Simulation summary

Calculations on Ti2MoS4Se2 [No. 156] with OFR2 (remark: doubtful: it includes the strain energy of another functional's geometry) yield a formation enthalpy of -1.12 eV per atom. With HSE06, we obtain for Sc2V3Rh [No. 166] a formation enthalpy of -0.22 eV per atom.